- TiN(111) with a complete NH monolayer at the would-be N positions, C atom (in C7H13N2Ti; bonded to 3 H and N; one of 2 alike) of the adsorbed product of the step N-Ti(C5H5)(NMe2)2* + NH3 → N-Ti(C5H5)(NH2)(NMe2)* + HNMe2 (earlier: TiCp(NMe2)3 binds at N-H and loses NMe2 as HNMe2), coverage 1.08 per nm²: r2SCAN ΔSCF on r2SCAN+rVV10 geometries (remark: not checked against measurements; an idealized termination; the product may have lower forms) initial-state part of the C 1s shift (relative to C bonded to 3 H and N in gaseous TiCp(NMe2)3, after adding the adsorbate-free surface's work function) -0.35 eV